formula, space group, case, method, remark, result
outward diffusion of N at the Al-terminated Al3Ta(110) surface, -, "1.4 N atoms/nm², from its most stable site up to 2.15 Å deep to that on the surface", BEEF-vdW on rescaled rev-vdW-DF2 geometries, not checked against measurements; a lower route may have been missed, "energy barrier for the entire pathway, neglecting zero-point vibrational energy 0.73 eV"
"Cr–Rh pair (neutral atoms, isolated)", -, "lowest electronic state found, relative to the separate atoms", scalar-relativistic CCSD(T), not checked against measurements, E_int at R = 1.3 Å 19.93 eV; E_int at R = 1.4 Å 10.43 eV; E_int at R = 1.5 Å 5.008 eV
adatom of fluorine on the NiSi(111) surface terminated by a mixed nickel–silicon layer, -, "axes b < a < c, 1.3 F atoms/nm², most stable site", rev-vdW-DF2, -, lowest of the three F normal-mode frequencies in a rigid host 125 cm⁻¹; median of the three fluorine vibration frequencies in the rigid-lattice approximation 140 cm⁻¹; frozen-host frequency of the hardest of the three vibrational modes of the fluorine atom 614 cm⁻¹
beta-Si₃N₄, P6₃/m, "Zn incorporated on the Si sublattice (ZnSi), charge 0, spin 1, about Cs symmetry, nucleus: Si with 4 N at 1.72 to 1.73 Å, 4.1 Å from the atom with the most spin, mean of 2 alike", r2SCAN on HSE06 geometries, -, integrated spin magnetization in the atom's Voronoi volume -0.004 electrons
"Cl–Br pair (neutral atoms, isolated)", -, "lowest electronic state found, relative to the separate atoms", scalar-relativistic ωB97M-V, not checked against measurements, E_int at R = 0.5 Å 1171.6 eV; E_int at R = 0.6 Å 651.1 eV; E_int at R = 0.7 Å 395.7 eV; E_int at R = 0.8 Å 256.7 eV; E_int at R = 0.9 Å 170.3 eV; E_int at R = 1 Å 112.5 eV
bixbyite In₂O₃, Ia3̄, "Fe incorporated on the In sublattice (FeIn), in its lowest form at each charge", r2SCAN, the supercell may bias an open shell's anisotropy; not checked against measurements, "minimum dE_f/dε over defect orientations for biaxial tensile strain in the (001) plane, q = +1, E_F at the VBM 77 meV/%; (dE_f/dε_∥)_max over orientations, (001) biaxial strain, tension positive, q = +1, E_F = E_VBM 89 meV/%; lowest slope of formation energy vs. tensile strain among defect orientations, uniaxial stress along [110], charge +1, Fermi level at the valence band maximum -19 meV/%; maximum strain derivative of the defect formation energy over orientations, uniaxial tension along [110], charge state +1, Fermi level at the VBM 75 meV/%"
Ag at the Σ17 (530)[001] symmetric tilt grain boundary in bcc Mo, -, one solute atom per 0.87 nm², r2SCAN, not checked against measurements, E(solute at its as-cleaved free-surface site) − E(solute on a substitutional site in bulk Mo) -1.53 eV
amorphous SiO2 with 4.1 OH per nm², -, "surface O atom (bonded to H and Si, and to Zr of the adsorbate; donating an H bond to O; 1.3 Å below the adsorbate-free surface's top heavy atom; one of 2 alike) beside intact adsorbed ZrCl4, coverage 0.69 per nm²", PBEsol ΔSCF on r2SCAN+rVV10 geometries, "its lab check passed, but had no case like this; one small patch, and a learned potential made the glass; the surface is metastable, as it has a lower form", "O 1s BE (vs. E_vac of the adsorbate-free surface, one-point calibration to experiment) 538.83 eV; O 1s core-level shift with respect to the substrate line 0.67 eV"
InGaZnO₄ quenched into the amorphous state at 270 K ps⁻¹, -, "Ga atom (bonded to 4 O at 1.81 to 1.93 Å), defect-free, quenched sample 6", LAK on r2SCAN geometries, such values missed their lab check; a learned potential made the glass, ⁷¹Ga QCC (C_Q) 17.5 MHz
bare α-Al2O3(0001), -, "surface Al atom (bonded to 3 O, and to C of the adsorbate; 0.5 Å above the adsorbate-free surface's top heavy atom; one of 2 alike) beside reacted GaMe3 (split into CH3Ga (on O) and 2 × CH3 (on Al)), coverage 0.73 per nm²", r2SCAN ΔSCF on r2SCAN+rVV10 geometries, "its lab check passed, but had no case like this; its calibration, in a metal, may not carry over; other products may be lower", "Al 2p3/2 BE (vs. E_vac of the adsorbate-free surface, one-point calibration to experiment) 77.60 eV"
Si-alloyed polar Pca2₁ ZrO₂ with Si on 6.25% of cation sites, -, "(111) film at 0% biaxial strain, one quasi-random Zr30Si2O64 cell, uniform polarization reversal with oxygen crossing the cation planes, through Pbcm", HSE06 on r2SCAN+rVV10 geometries, -, calculated bandgap (at the transition state) 5.41 eV
elementary step HCHO* → CH₂* + O* at the N/Ti-terminated (100) surface of TiN, -, -, rev-vdW-DF2, "the barrier may be too low, as DFT didn't follow the whole path", "C-O bond length in the transition state (breaking bond) 2.23 Å; transition-state imaginary-mode wavenumber with immobile slab atoms, sign dropped 269 cm⁻¹; total net Bader charge of the adsorbed species in the TS geometry -1.20 e; zero-point energy contribution to the forward activation barrier -0.07 eV"